Calculations on the band of the O-H stretch of OH bonded to Hf and Ru (one mode per cell) at the reacting site after the step O-H* + Ru(EtCp)(dmpd) → O-Ru(EtCp)* + Hdmpd (dmpd = 2,4-dimethylpentadienyl) on hydroxylated (1̄11) surface of monoclinic HfO₂ with 2.3 terminal OH/nm² and 2.3 bridging OH/nm² (cell area 1.3 nm²) with GGA-PBEsol (remark: the product may have lower forms) yield a d_avg of the bonds involved in the stretching mode of 0.970 Å.
Calculations on a C atom (bonded to 3 H and Pt; one of 2 alike) of intact adsorbed Pt(MeCp)Me3 on clean C54-TiSi₂(001) slab (adsorption density 0.64 nm⁻²) with r²SCAN ΔSCF on r²SCAN+rVV10 geometries (remark: not checked against measurements; the thin slab distorts; the surface is metastable, as it has a lower form; partly dissociated, with a bond stretched by over 18%; at best metastable, as a reacted form is lower) yield an initial-state part of the C 1s shift (relative to C bonded to 3 H and Pt in gaseous Pt(MeCp)Me3, after adding the adsorbate-free surface's work function) of -0.11 eV.
Calculations on Sn on C's site next to interstitial H in C [Fd-3m] (net spin 1 μB at charge 0 and 0 μB at charge -1) with HISS (remark: the pair isn't bound at some charges; such values missed their lab check) yield a Franck–Condon shift dFC in charge state 0, from the geometry of charge state -1 of 0.33 eV, a Huang–Rhys factor S for relaxation in charge state 0 from the geometry of charge state -1 of 5.8, an effective phonon frequency ħΩ for charge state 0 in the 0/-1 configuration coordinate diagram of 56 meV, a Franck–Condon shift dFC in charge state -1, from the geometry of charge state 0 of 0.36 eV, a Huang–Rhys factor S for relaxation in charge state -1 from the geometry of charge state 0 of 5.7 and an effective phonon frequency ħΩ for charge state -1 in the 0/-1 configuration coordinate diagram of 63 meV.
Calculations on Ta2 cluster adsorbed on monolayer MoSe₂ (without surface reaction) with r²SCAN+rVV10 (remark: this method missed its lab check; rests on an intact structure that is metastable against reacting with the surface; the program warned about an electronic state; the flat form isn't level) yield an energy of the heaped or upright form relative to the flat-lying form of 1.19 eV.
Calculations on the reaction Si(OH)₃-SiH₂F + OH⁻ (Si-Si cleavage, aqueous, Si cluster model) (microsolvated by 3 extra waters, 1 mol/L etchant, associative route) with PBE0-D3(BJ)/SMD//B3LYP-D4 (remark: this method missed its lab check; the change with temperature is unreliable) yield a common logarithm of the transition-state theory (TST) rate per bond per second in 1 molar etchant at 80 °C of 4.7.
With LAK on r²SCAN geometries, we obtain for a Zn atom (bonded to 4 O; 3.73 Å from the defect) at an O vacancy (charge 0; the missing O was bonded to 4 Zn; nearest metals Zn at 1.6 Å, Zn at 1.7 Å, Zn at 1.7 Å, Zn at 2.0 Å and Zn at 3.1 Å) in amorphous GaZnO_x (Ga/Zn = 1/5) (remark: such values missed their lab check; a learned potential made the glass) a ⁶⁷Zn NMR quadrupolar coupling parameter C_Q of 14.1 MHz.
With r²SCAN on r²SCAN+rVV10 geometries, we obtain for a surface Cu atom (bonded to 9 Cu, and to B of the adsorbate; level with the adsorbate-free surface's top heavy atom; one of 2 alike) beside the adsorbed product of the step B2H6 → H* + B2H5* (B2H6 dissociates at its B-H bond) on bare Cu(111) (coverage 1.14 per nm²) (remark: the product may have lower forms) a Q_Bader of Cu (ground state) of 0.02 e and a net Bader charge of the core-ionized copper atom, core-hole charge included of 0.52 e.
With rev-vdW-DF2, we obtain for the sublimation 1/2 Zn2(C6H19N4Si)2(hmds)2(s) → ZnC12H37N5Si3(g) (C6H19N4Si has SMILES CN(C)[Si]([NH-])(N(C)C)N(C)C) (molecular solid crystallizing in P21/c, primitive cell containing 2 formula units) (remark: this method missed its lab check on differences between like compounds; this functional's sublimation energies depend on the pseudopotentials) a sublimation energy excluding zero-point and thermal contributions of 156.9 kJ mol⁻¹ and a ΔH_sub(298 K) estimated as ΔE_static − 2RT of 151.9 kJ mol⁻¹.